Computed values

orthorhombic O10Pb3Ru3 (Imm2, orthorhombic) | r²SCAN | largest atomic moment: 1.18 μB | magnetisation: 0.01 T | size of the spin polarisation at Fermi level: 5 %
rhombohedral CoLa2LiO6 (R-3, rhombohedral) | r2SCAN+U | volume: 11.2 Å³/atom
Nb2CoOsSn2 (I-42d) | r²SCAN | energy of formation: -0.17 eV/atom
tetragonal CdClF2Tl (P4mm, tetragonal) | HSE | calculated least direct gap: 4.54 eV
triclinic potassium trithiostannate (K2SnS3) (P-1, triclinic) | r2SCAN+rVV10 | bulk modulus: 20 GPa
BaMg6Al6Ti2O20 (R-3), gap: HSE06, wavelength: 589, thickness: 500 | an independent-particle absorption spectrum (r2SCAN+U, shifted to HSE06's gap) | calculated height of the onset of absorption above the band gap: 0.07 eV | refractive index at 589 nm: 1.84 | birefringence at 589 nm: 0.038
Ca3Ge3Lu2O12 garnet | r²SCAN | energy of formation: -2.92 eV/atom
cubic stannous telluride (SnTe) (Pm-3m, cubic) | r2SCAN+rVV10 | energy of formation: 0.00 eV/atom; vs experimental value: SnTe (NaCl structure (B1), Fm-3m): formation enthalpy -61.2 kJ/mol (298 K)